crystal  case  functional  remark  result
single Rh adatom at an Al-substituted A-type step of Rh(111), with every second edge atom replaced by Al  -  transition-state theory on RPBE with PBEsol's prefactor  the same calculation in r2SCAN+rVV10 missed its lab check on barriers; the added element's arrangement is assumed  per-path rate constant for hopping along the foot of the step at 25 °C 0.30 s⁻¹; per-path rate constant for hopping along the foot of the step at 100 °C 140 s⁻¹; per-path rate constant for hopping along the foot of the step at 250 °C 150000 s⁻¹; per-path rate constant for hopping along the foot of the step at 400 °C 6.9e+06 s⁻¹
short-circuited metal-insulator-metal stack (metal: Pt(111), insulator: wurtzite Al₀.₆₇Sc₀.₃₃N(0001))  10 cation planes thick, ordered alloy with zigzag chains of the rarer cation, fcc Pt strained to fit the film, abrupt single-domain model, at the interface that the polarization points away from  r2SCAN+rVV10  not checked against measurements  interlayer spacing between the last cation layer of the film and the first electrode layer 2.57 Å; buckling of the first electrode layer 0.39 Å; QTAIM charge per unit area on the closer half of the electrode 0.65 e/nm²; Bader atomic charge averaged over the film's outermost N atoms -1.82 e; maximum N–cation rumpling at the film's termination (positive for N outward) 0.50 Å